tetragonal BaAu2O4 (I41/a, #88) by r²SCAN with HSE06 band edges (remark: only lower bounds) -> p-type Fermi-level pinning energy relative to the valence band maximum -1.13 eV, depth of the n-type pinning level below EC -0.31 eV
cubic SnS2 (Fd-3m, #227) by r²SCAN with HSE06 band edges -> p-type Fermi-level pinning energy relative to the valence band maximum 0.67 eV, depth of the n-type pinning level below EC -0.78 eV
monoclinic ZrO2 by r²SCAN with HSE06 band edges -> p-type Fermi-level pinning energy relative to the valence band maximum 1.10 eV, depth of the n-type pinning level below EC -0.42 eV
orthorhombic CdZn4Te4Se (Imm2, #44) by r²SCAN+rVV10 with HSE06 band edges -> p-type Fermi-level pinning energy relative to the valence band maximum -0.49 eV, depth of the n-type pinning level below EC 0.17 eV
tetragonal ZnP4 (P41212, #92) by r²SCAN with HSE06 band edges -> p-type Fermi-level pinning energy relative to the valence band maximum -0.07 eV, depth of the n-type pinning level below EC 0.50 eV
DyPdBi (F-43m) by r²SCAN with HSE06 band edges -> p-type Fermi-level pinning energy relative to the valence band maximum -1.57 eV, depth of the n-type pinning level below EC -0.71 eV
tetragonal BaDy2PdO5 (P4/mbm, #127) by r²SCAN with HSE06 band edges (remark: only lower bounds) -> p-type Fermi-level pinning energy relative to the valence band maximum 0.75 eV
3R-MoSe2 by r²SCAN+rVV10 with HSE06 band edges -> p-type Fermi-level pinning energy relative to the valence band maximum -1.38 eV, depth of the n-type pinning level below EC -0.78 eV